At the r2SCAN level, Rb4F3Br (Pmmm, orthorhombic) (keeping the Cs4F3Br lattice) shows an electron effective mass m* of 0.50 m0.
According to LDA (VWN), LaOH (F-43m, cubic) has an electron effective mass m* of 0.92 m0.